Simulation summary

According to transition-state theory on rev-vdW-DF2//r2SCAN+rVV10 (no better than guessing on published processes), the initial uptake of tricarbonyl(trimethylenemethane)ruthenium after the inhibitor trimethoxy(propyl)silane (100 Pa; a full layer wherever it stays) on amorphous Si3N4 bearing 4.3 NH2 and 4.3 NH nm⁻² compared with amorphous SiO2 bearing 4.1 OH nm⁻² (precursor gas at 10 Pa) (remark: this method missed its lab check on sticking probabilities; first steps on ideal surfaces, not a film's selectivity; one patch of a glass that a learned potential made; the limits are for a further step that takes 1 s or no time; the reference surface relaxed to a lower form; the slab has a lower form; this approach missed its lab check on selectivity) has a lower bound on log10 of the Si3N4:SiO2 uptake-rate ratio at 150 °C of -6.4, a lower bound on log10 of the Si3N4:SiO2 uptake-rate ratio at 250 °C of -6.5, a lower bound on log10 of the Si3N4:SiO2 uptake-rate ratio at 350 °C of -5.2, an upper limit of lg(R_Si3N4/R_SiO2) at T = 150 °C of -1.2, an upper limit of lg(R_Si3N4/R_SiO2) at T = 250 °C of 1.4 and an upper limit of lg(R_Si3N4/R_SiO2) at T = 350 °C of 3.4.